When a surface W atom (bonded to 2 O and 10 W, and to O of the adsorbate; 1.1 Å below the adsorbate-free surface's top heavy atom; one of 2 alike) beside reacted MoO2Cl2 (split into ClMoO2 (on W) and Cl (on W)) on half-monolayer (2×1) phase of O in triply coordinated sites on W(110) (surface concentration Γ = 0.88 nm⁻²) is calculated with r2SCAN+rVV10 (remark: other products may be lower), the minimum W–O bond length is 2.03 Å, the longest W–O bond length is 2.09 Å, the shortest W–W bond is 2.70 Å, the longest W-W bond distance is 3.18 Å and the distance from surface W to the bonded O atom of the adsorbate is 2.19 Å.